DFT results

[HSE06] BP, Si dopant on a B site (Si_B) in a sheet, 1 in 16: calculated gap between the highest occupied and lowest unoccupied levels = 0.958 eV, largest on-site spin moment = 0.146 μB
[LDA] cubic ordered KBr0.75Cl0.25 (space group Pm-3m, No. 221) (remark: doubtful: it includes the strain energy of another functional's geometry): formation energy referenced to the Fm-3m phases of KCl and KBr = 7.727 meV/atom
[PBEsol] trigonal Ga5BAs6 (space group P3m1, No. 156), neutral As monovacancy (V_As) (site 4 of 6), 48-atom cell (remark: doubtful: the moment doesn't fit the electron count, so bands are partly filled on this k-mesh): net spin magnetisation per cell = 0.556 μB, largest on-site spin moment = 0.106 μB
[LDA] rutile-type ZrO2(100) surface, 12.3 Å film (remark: doubtful: it includes the strain energy of another functional's geometry): specific surface energy = 1.4 J/m2; vs experimental value: ZrO2 (monoclinic, P21/c): mean surface energy 3.4 J/m² (surface enthalpy, anhydrous surface, averaged over facets, calorimetry on nanoparticles)
[LDA] 1T-SnSe2 (space group P-3m1, No. 164), 2D slab, 1 layer: calculated band gap = 0.7 eV; vs experimental value: bulk SnSe2 (P-3m1): band gap 1.0 eV
[PET-OMat-S (machine-learned potential)] fluorite-type AuGa2(111) surface, 7.2 Å film: specific surface energy = 0.5 J/m2
[r2SCAN] tetragonal TiNbRu2(110) surface (space group P4/mmm, No. 123), 4.3 Å film: vacuum work function = 4.3 eV
[PBE] Pt2Ge (space group I4/mmm): lattice constant a = 3.996 Å, lattice constant c = 6.419 Å, D_calc = 14.99 g/cm^3, average nearest-neighbour interatomic distance = 2.563 Å, avg. distance from Ge to its 8 NNs = 2.563 Å
[r2SCAN+D3(BJ)] MgSiAs2O8 (space group Amm2), neutral H interstitial, 24-atom cell: net spin magnetisation per cell = 1 μB, largest on-site spin moment = 0.225 μB
[PBEsol] Sr2VO4, (001) film, about 13 Å thick: vacuum work function = 1.9 eV
[BLYP] BN, O dopant on a N site (O_N) in a sheet, 1 in 16 (remark: doubtful: the moment doesn't fit the electron count, so bands are partly filled on this k-mesh): net spin magnetisation per cell = 0.569 μB, largest on-site spin moment = 0.019 μB
[PBE] K (space group Im-3m), (110) surface, 11.1 Å film: specific surface energy = 0.1 J/m2; vs experimental value: K (Im-3m): mean surface energy 0.12 J/m²